Simulation summary

Formula & Space group & System & Theory & Remark & Result \\
\hline
rhombohedral HfSiC2 & R3m, no. 160 & B atom occupying a Si lattice site (B_Si), site fraction 1/7 & HSE06 & - & computed max. energy gap near EF 1.506 eV; computed energy gap between occupied and unoccupied states 0.000 eV; M_tot per cell 0.997 Bohr magnetons; largest on-site spin moment 0.180 Bohr magnetons \\
hexagonal BeZrB & P-6m2, no. 187 & Ti atom occupying a Zr lattice site (Ti_Zr), site fraction 1/8 & PBEsol & - & N(E) within ~0.4 eV of EF 0.442 states/eV per atom \\
CuAu-type NiPt & - & (110) face, 5.7 Å thick layer & PBEsol & - & WF 5.43 eV \\
rhombohedral ordered Cd0.5Zn0.5Te & R3m, no. 160 & (11-20) face, 4.4 Å thick layer & PBEsol+D3(BJ) & - & ionization potential (IP) 5.44 eV \\
monoclinic ordered Hf0.5Zr0.5Se3 & Pm, no. 6 & ultrathin sheet, 1-layer & PBE & doubtful & electron affinity χ 5.14 eV \\
tetragonal Ti2Ag & I4/mmm, no. 139 & (001) face, 17.8 Å thick layer & LDA & - & N(E) within ~0.2 eV of EF 1.289 states/eV per atom \\
orthorhombic ordered Mg0.5Zn0.5F2 & Cmmm, no. 65 & (100) face, 13.4 Å thick layer & PBEsol & - & ionization potential (IP) 9.02 eV \\
β-platinous iodide & - & (001) face, 10.2 Å thick layer & HSE06@PBE & - & ionization potential (IP) 6.31 eV \\